Q: What does MS-PBEl give for post-aragonite SrCO3 [Pmmn]?
A: The harmonic average of the effective mass of holes over crystal directions is 1.794 m₀ and the ΔE (vs. R3m phase) is 78.21 meV atom⁻¹.

Q: What does PET-OMAD-S+D3(BJ) (machine-learned potential) give for Sr2SI2 [R-3m]?
A: The elastic tensor component C44 is 11.94 GPa and the Voigt-Reuss-Hill Poisson ratio ν_VRH is 0.267.

Q: What does DFT (r2SCAN) give for Mn6SSe2Te3 [Pm] (on the lattice of Mg6SSe2Te3)?
A: The average distance from each atom to its closest neighbor is 2.594 angstrom and the average nearest-neighbor distance at the 4-coordinate Mn site is 2.669 angstrom.

Q: What does hybrid DFT (HSE06) give for VCuPd2 [I-4m2]?
A: The net magnetic moment μ is 0.54 μ_B/atom.

Q: What does hybrid DFT (HSE06) give for LaCu2InO4 [P-3m1] (+1.5% biaxial strain in the (0001) plane) (remark: without LO-TO splitting)?
A: The maximum zone-center phonon frequency (no LO-TO splitting) is 707 cm⁻¹.

Task: estimate the r²SCAN+D3(BJ) result for CuC2P3 [Cmcm].
Answer: N(E) within ~0.4 eV of E_F 0.297 states/eV per atom

Task: estimate the rMS-RPBEl result for Cs2TaSI5 [I4mm].
Answer: formation energy -1.04 eV/atom

Task: estimate the MACE-MPA-0 (machine-learned potential) result for Ni2Ag3 [R-3m].
Answer: modulus of rigidity (Hill average) 40.27 GPa, Hill Young's modulus E_H 107.7 GPa, elastic tensor component C11 187.1 GPa, elastic tensor component C12 89.12 GPa, elastic tensor component C13 65.14 GPa and elastic tensor component C33 181.8 GPa